Calculated properties

MoP (molybdenum phosphide) (space group P-6m2), interstitial H diffusion, ∥ (001) plane, direction of lowest diffusivity, no quantum tunneling by PBEsol + harmonic transition-state theory on rescaled r2SCAN geometries and vibrations (remark: not checked against measurements) => log₁₀ D (D in m²/s) at 100 °C -29.4, log₁₀ D (D in m²/s) at 400 °C -18.8, log₁₀ D (D in m²/s) at 800 °C -13.9, diffusion E$_{a}$ (local Arrhenius slope, 400 °C) 1.75 eV, log10 D$_{0}$ (D$_{0}$ in m²/s, T = 400 °C) -5.7
TiSi$_{2}$ (titanium disilicide) (space group Fddd), interstitial Br diffusion, bromine resides on the site of the silicon atom it pushes out, cell with a shortest and c longest, [010] direction, the slowest by RPBE + harmonic transition-state theory on rescaled r2SCAN geometries and vibrations (remark: not checked against measurements; the small cell strains the saddle, raising its energy; most of the impurity would be trapped at vacancies, so a measured diffusivity would be lower) => log₁₀ D (D in m²/s) at 100 °C -35.9, log₁₀ D (D in m²/s) at 400 °C -23.2, log₁₀ D (D in m²/s) at 800 °C -17.3, diffusion E$_{a}$ (local Arrhenius slope, 400 °C) 2.11 eV, log10 D$_{0}$ (D$_{0}$ in m²/s, T = 400 °C) -7.4